First-principles data

| Crystal | Case | Functional | Remark | Result |
|---|---|---|---|---|
| 4H-SiC | complex of As at the Si position and O at an interstitial site, ground-state structure at each charge state q | DD-r²SCAN | not checked against measurements | Ω<sub>rel</sub> for q = -1 with E<sub>F</sub> at the valence-band maximum 11.7 Å3; relaxation volume in charge state -1 with the Fermi level at the conduction band minimum 11.2 Å3; rate of change of the formation energy with equibiaxial tensile strain in (001), charge -1, Fermi level at the top of the valence band -254 meV/%; rate of change of the formation energy with uniaxial-stress tensile strain along [100], q = -1, Fermi energy at the valence band edge, lowest value over orientations -105 meV/%; maximum strain derivative of the defect formation energy over orientations, uniaxial tension along [100], charge state -1, Fermi level at the VBM -93 meV/% |
| ferroelectric orthorhombic HfO<sub>2</sub> | Mn at an interstitial site, most stable configuration on the diffusion path | hybrid DFT (HSE06) | depends on the cell's size; not checked against measurements | Ω<sub>rel</sub> for q = +3 with E<sub>F</sub> at the valence-band maximum 18.2 Å3; relaxation volume in charge state +3 with the Fermi level at the conduction band minimum 22.4 Å3 |